Simulation summary

According to HSE06 hybrid DFT, the (110) surface of Y2PtIn (space group P4/mmm) (7.5 Å film) has a computed band gap of 0.00 eV. According to MACE-MPA-0 (machine-learned potential), YNi2Zn4 (space group P42/mnm) has a shear modulus (Hill average) of 30.39 GPa, a Young's modulus (Hill average) of 81.99 GPa, an elastic constant C11 of 106.0 GPa, an elastic constant C12 of 78.62 GPa, an elastic constant C13 of 75.96 GPa and an elastic constant C33 of 151.2 GPa.